DFT results

We ran LAK on r2SCAN geometries on an O atom (bonded to 1 In and 3 Ga; to 1 In and 2 Ga without the defect; 2.63 Å from the defect) at interstitial H (charge -1; as H on metal; nearest metals Ga at 1.7 Å, Ga at 2.0 Å, In at 3.1 Å, In at 3.1 Å and In at 3.3 Å) in amorphous In-Ga oxide (In:Ga = 1:1) (remark: such values missed their lab check; a learned potential made the glass; usually not the lowest form at this charge) and found that its oxygen-17 quadrupolar coupling C_Q is 1.94 MHz.

When an O atom (bonded to 2 In and 1 Ga at 1.82 to 2.12 Å) in amorphous In-Ga mixed oxide with a molar In-to-Ga ratio of 1:2 (defect-free, quenched sample 6) is calculated with r2SCAN with semicore states (remark: such values missed their lab check; a learned potential made the glass), the oxygen-17 quadrupolar coupling C_Q is 4.96 MHz.